DFT results

At the SCAN level, Co2B in P63/mmc (remark: doubtful: it includes the strain energy of another functional's geometry) shows an E_f of 0.0 eV atom⁻¹. At the DFT (PBEsol) level, Fe3InSn2 in P6/mmm (remark: not the ground state) shows a density of states N(E) averaged over approximately EF ± 0.2 eV of 0.600 states/eV per atom, a DOS spin polarization near EF of -29.84 %, a Hill shear modulus of 67.19 GPa, an E_VRH of 169.6 GPa, an elastic tensor component C11 of 221.2 GPa and an elastic tensor component C12 of 93.30 GPa.